DFT results

## CoPt4Ni2Cu (P4mm)
PBEsol results
unit cell dimension a: 2.691 Å
length of lattice vector c: 14.35 Å

## Ba2Pt6GaGe (R-3m)
r2SCAN results
unit cell dimension a: 6.732 Å
length of lattice vector c: 16.70 Å

## Zr3Ni2Si4 (C2/m), W_Zr center (13-fold site), 1 in 9
r2SCAN results
unit cell dimension a: 9.747 Å
lattice parameter b: 3.869 Å
length of lattice vector c: 7.600 Å
average bond length at the dopant site (13 nearest neighbors): 2.818 Å
change in cell volume per atom: -1.963 %

## SrNi4Ga2 (I4/mcm)
r2SCAN results
unit cell dimension a: 7.527 Å
length of lattice vector c: 7.371 Å
mass density: 7.347 g/cc
average nearest-neighbor distance: 2.495 Å
minimum atomic pair distance r_min: 2.377 Å

## Pt2Ge (P31m)
PBEsol results
unit cell dimension a: 6.760 Å
length of lattice vector c: 3.460 Å

## HP2-silicon disulfide (P2_1/c)
HSE06 results
unit cell dimension a: 7.441 Å
lattice parameter b: 7.550 Å
length of lattice vector c: 15.24 Å
lattice parameter β (conventional cell): 101.3 deg

## Mg3CrN4 (Pmn2_1), C_N center (site 2 of 3), 1 in 16
HSE06 results
unit cell dimension a: 6.534 Å
lattice parameter b: 5.664 Å
length of lattice vector c: 5.201 Å
average distance from the dopant site to its nearest neighbor: 1.746 Å
change in cell volume per atom: 1.110 %

## Cd3Zn4Te7 (R3m), Ga_Zn center (site 4 of 4), 25% Ga
r2SCAN results
unit cell dimension a: 4.521 Å
length of lattice vector c: 76.24 Å
average bond length at the dopant site (4 nearest neighbors): 2.712 Å
change in cell volume per atom: 2.464 %

## CoNiCuSi (F-43m), Au_Co center, 1 in 8
PBEsol results
unit cell dimension a: 5.578 Å
average bond length at the dopant site (8 nearest neighbors): 2.524 Å
change in cell volume per atom: 2.811 %

## TiSn3S6Se2 (P3m1)
r2SCAN+D3(BJ) results
unit cell dimension a: 3.647 Å
length of lattice vector c: 23.90 Å

## cubic titanium disulfide, La_Ti center, 1 in 16
PBEsol results
unit cell dimension a: 9.777 Å
average bond length at the dopant site (6 nearest neighbors): 2.789 Å
change in cell volume per atom: 4.901 %

## Cd3Zn4O7 (Cm), Ga_Zn center (site 1 of 4), 1 in 12
r2SCAN results
unit cell dimension a: 5.776 Å
lattice parameter b: 3.335 Å
length of lattice vector c: 19.86 Å
average bond length at the dopant site (4 nearest neighbors): 1.892 Å
change in cell volume per atom: 0.274 %

## Ag2Cu (P-3m1), Li_Ag center (site 1 of 3), 1 in 24
r2SCAN results
unit cell dimension a: 2.824 Å
length of lattice vector c: 20.05 Å
average bond length at the dopant site (12 nearest neighbors): 2.854 Å
change in cell volume per atom: -0.572 %

## InGa2AsSb2 (Imm2)
HSE06 results
unit cell dimension a: 4.338 Å
lattice parameter b: 12.94 Å
length of lattice vector c: 6.135 Å
mass density: 5.523 g/cc
average nearest-neighbor distance: 2.562 Å
minimum atomic pair distance r_min: 2.469 Å

## Co3Si (P6_3/mmc), Mn_Co center, 1 in 18
PBEsol results
unit cell dimension a: 4.903 Å
length of lattice vector c: 3.914 Å
average bond length at the dopant site (12 nearest neighbors): 2.442 Å
change in cell volume per atom: 0.700 %

## RbICl6 (C2/m), Br_Cl center (site 1 of 2), 1 in 24
PBEsol results
remark: doubtful: the cells may differ in a second way, such as a distortion that only some of them made, so their differences needn't come from the stated change
unit cell dimension a: 9.814 Å
lattice parameter b: 8.242 Å
length of lattice vector c: 8.021 Å
change in cell volume per atom: 3.182 %

## Cu3AsS4 (P-43m), Si_As center, 1 in 4
r2SCAN results
unit cell dimension a: 5.234 Å
average bond length at the dopant site (4 nearest neighbors): 2.162 Å
change in cell volume per atom: -1.268 %

## La2OS2 (Ibam), Se_O center, 1 in 6
r2SCAN results
unit cell dimension a: 6.762 Å
lattice parameter b: 11.43 Å
length of lattice vector c: 6.210 Å
average bond length at the dopant site (4 nearest neighbors): 2.819 Å
change in cell volume per atom: 6.168 %

## La2Ni2Au (Cmmm)
r2SCAN results
unit cell dimension a: 3.970 Å
lattice parameter b: 13.93 Å
length of lattice vector c: 3.875 Å

## MnAl2 (Fddd)
r2SCAN results
remark: doubtful: the cell's symmetry or starting geometry may have kept it from a lower structure
unit cell dimension a: 4.794 Å
lattice parameter b: 8.019 Å
length of lattice vector c: 8.808 Å

## Mo3VS3Se5 (P3m1)
r2SCAN+D3(BJ) results
unit cell dimension a: 3.256 Å
length of lattice vector c: 25.29 Å

## Pd7Ge (Fm-3m)
r2SCAN results
unit cell dimension a: 7.810 Å

## CaLaAg4Si4 (P4/mmm), Ge_Si center (site 1 of 2), 1 in 16
r2SCAN results
unit cell dimension a: 4.281 Å
length of lattice vector c: 10.63 Å
average bond length at the dopant site (5 nearest neighbors): 2.636 Å
change in cell volume per atom: 0.376 %

## karrooite (MgTi2O5) (Cmcm), C substituting for O (next to 2 Mg and 2 Ti), 1 in 30
HSE06 results
unit cell dimension a: 3.725 Å
lattice parameter b: 9.707 Å
length of lattice vector c: 10.11 Å
average bond length at the dopant site (4 nearest neighbors): 2.166 Å
change in cell volume per atom: 1.340 %